DFT results

GaBP2 (P-6m2) / rev-vdW-DF2 / mh* (harmonic average over directions) 0.647 m0 / G_VRH 23.29 GPa / Hill Young's modulus EH 60.50 GPa / C11 234.5 GPa / C12 119.4 GPa
cubic perovskite YAlO3 (Pm-3m) / LAK / mh* (harmonic average over directions) 0.764 m0
Ca4SnPbO8 (P2/m), -2% biaxial strain in the (100) plane / PBE (remark: doubtful) / mh* (harmonic average over directions) 2.237 m0
Ga3PAs2 (Cm), under uniaxial strain of +2.4% in the [001] direction, other dimensions fixed / PBE+D3(BJ) / mh* (harmonic average over directions) 0.110 m0 / E_strained − E_unstrained 4.847 meV/atom / applied uniaxial stress (σ > 0 for tension) 2.906 GPa